crystal, system, theory, remark, energy of the conduction valley at K relative to the band edge (undoped host) [eV], change on doping in the energy of the conduction valley at K relative to the band edge [eV], depth of the valence valley at K below the valence band edge (undoped host) [eV], change on doping in the depth of the valence valley at K below the valence band edge [eV]
Nb-doped 2H-MoTe2 (P63/mmc) with 3.12% of Mo sites substituted (4.1×10²⁰ cm⁻³), "bulk layered compound, periodic impurities in the neutral charge state, lattice vectors from r2SCAN+rVV10 before doping, SOC off", LAK on r²SCAN+rVV10 geometries, not checked against measurements, 0.171, 0.006, 0.025, -0.016